Computed values

formula & symmetry & case & method & remark & VBM depth below vacuum [eV] \\
\hline
ScAlN2 & P3m1 & (11-20) surface, 6.6 Å film & mBEEF & - & 4.85 \\
Tl4InI5 & - & (010) film, about 10 Å thick, with Au for the outermost In & HISS & - & 5.62 \\
ZrHfS$_4$ & C2/m & 2D slab, 1L & rVV10 & - & 6.56 \\
CdPb$_5$Se$_6$ & C2/m & (010)-oriented surface, d$_{slab}$ = 6.4 Å & HSE & - & 4.53 \\
Sr$_2$Zn$_2$GeSn & P$\bar{6}$m2 & (11$\bar{2}$0)-oriented surface, d$_{slab}$ = 4.5 Å & GGA-PBEsol & - & 3.17 \\
Mg$_2$SSe & I$\bar{4}$2d & (110)-oriented surface, d$_{slab}$ = 10.2 Å & GGA-PBEsol & - & 6.22 \\
Fr$_5$HF$_4$ & I4/m & (001)-oriented surface, d$_{slab}$ = 12.3 Å & r2SCAN+D4 & - & 3.31 \\
Ca2ZrO4 & Pbam & (010) surface, 9.8 Å film & HSE & - & 5.92 \\
Ta$_2$Mg$_2$O$_7$ & P$\bar{1}$ & (010)-oriented surface, d$_{slab}$ = 5.1 Å & TASK & - & 7.04 \\
SnAuSbTe$_3$ & P2$_1$/m & (010)-oriented surface, d$_{slab}$ = 4.3 Å & mTASK & - & 4.77 \\
La2Ti2O7 & - & (110) film, about 12 Å thick (on the ordered crystal's own axes), with S for the outermost O & HISS & - & 7.54 \\
Sn$_2$Zn$_2$CaSr & P3m1 & (11$\bar{2}$0)-oriented surface, d$_{slab}$ = 4.7 Å & HSE & - & 3.19 \\
CrSrBaO$_4$ & P2$_1$/m & (010)-oriented surface, d$_{slab}$ = 14.4 Å & HISS & - & 5.81 \\
CaGeO$_3$ perovskite & Pnma & (100)-oriented surface, d$_{slab}$ = 10.6 Å & r2SCAN+rVV10 & - & 6.64 \\
HfIn$_2$SiO$_7$ & Cm & (010)-oriented surface, d$_{slab}$ = 8.8 Å & HSE & - & 7.90 \\
AgCsBr$_2$ & - & thin (100)-oriented layer, t ≈ 10 Å, outermost Ag atoms replaced with Au & LDA & - & 5.79 \\
TiHf$_2$Mg$_3$N$_6$ & - & thin (100)-oriented layer, ≈13-Å-thick layer, indices in the ordered crystal's lattice basis & r²SCAN & - & 4.11 \\
SrCuNiF6 & C2 & (100) surface, 10.8 Å film & HISS & - & 9.35 \\
Sn$_2$S$_3$Te & Pmc2$_1$ & 2D slab, 1L & HSE06+D3(BJ) & doubtful & 6.02 \\
Al$_4$GaN$_5$ & I$\bar{4}$ & (100)-oriented surface, d$_{slab}$ = 10.4 Å & rev-vdW-DF2 & - & 5.93 \\
Sc$_2$KRbAs$_2$O & I4mm & (100)-oriented surface, d$_{slab}$ = 4.3 Å & HSE & - & 2.54 \\
Ba2SrS3 & P-3m1 & (10-10) surface, 15.2 Å film & GGA-PBEsol & - & 3.75 \\
CuAsO$_4$ & I4$_1$md & (100)-oriented surface, d$_{slab}$ = 9.5 Å & r²SCAN & - & 7.64 \\
Ba$_4$SbTe$_2$Br & I4/mmm & (100)-oriented surface, d$_{slab}$ = 3.4 Å & rev-vdW-DF2 & - & 3.25 \\
CaMg2PBi & P3m1 & (11-20) surface, 8.9 Å film & GGA-PBEsol & - & 4.25 \\
Sc$_2$CS & P6$_3$/mmc & (11$\bar{2}$0)-oriented surface, d$_{slab}$ = 8.5 Å & HSE & - & 4.44 \\
As2Se3 & P-3m1 & sheet, 2 layers & r2SCAN+D3(BJ) & - & 5.36 \\
CaFAt & P4/nmm & 2D slab, 1L & HSEsol & - & 6.34 \\
FeRbCs$_2$F$_6$ & Fm$\bar{3}$m & (110)-oriented surface, d$_{slab}$ = 6.5 Å & r2SCAN+rVV10 & - & 5.67 \\
CoPS & Pmn2$_1$ & (110)-oriented surface, d$_{slab}$ = 13.3 Å & SCAN+rVV10 & - & 5.20 \\
HgMgTe2 & R3m & (11-20) surface, 6.9 Å film & HSE06@PBE & - & 5.67 \\
Mo2SeS3 & Pm & sheet, 3 layers & mTASK & doubtful & 5.83 \\